Simulation summary

Formula & Space group & Case & Functional & Remark & Result \\
\hline
CrFe$_3$Te$_4$ & P$\bar{4}$3m & - & MACE-MPA-0 (machine-learned potential) & - & longitudinal wave velocity of the polycrystalline aggregate 2.114 km/s; isotropic aggregate V$_S$ 1.448 km/s; Debye temperature from elastic constants 162.1 K \\
ZnSnSeTe & Amm2 & - & rVV10 & - & heat of formation -0.12 eV per atom \\
scandium arsenate (ScAsO$_4$) & P2$_1$/c & - & r2SCAN meta-GGA & - & isotropic aggregate V$_S$ 4.974 km/s; Debye temperature from elastic constants 753.2 K \\
RbAlAsH & P6$_3$mc & - & r2SCAN meta-GGA & - & directionally averaged hole effective mass (harmonic mean) 0.385 mₑ; G$_{VRH}$ 24.73 GPa; modulus of elasticity (Hill average) 60.84 GPa; elastic stiffness coefficient c$_{11}$ 82.16 GPa; elastic stiffness coefficient c$_{12}$ 30.19 GPa \\
Pd$_5$Al & Pmmn & - & r2SCAN meta-GGA & - & Debye temperature from elastic constants 271.9 K \\
Ca$_2$VO$_4$ & I4/mmm & in the Sr$_2$VO$_4$ lattice & HSE06 hybrid DFT & - & highest spin moment of any atom 1.048 μB \\
Co$_3$Ni & P$\bar{6}$m2 & ε$_{biax}$ = -0.5% in the (0001) plane & rSCAN & - & calculated band gap 0.00 eV \\
C10H8Br2Cl2Sb2Pt & P-1 & - & PET-MAD-S 1.6 (machine-learned potential) & doubtful: it includes the strain energy of another functional's geometry & heat of formation 0.02 eV per atom \\